DFT results

- reaction SiN(CH3)2* → N(CH3)2* + Si* on Si-terminated C54-TiSi2(111): rev-vdW-DF2 (remark: this method missed its lab check; the surface itself rearranges) activation energy from the adsorbed reactant 0.45 eV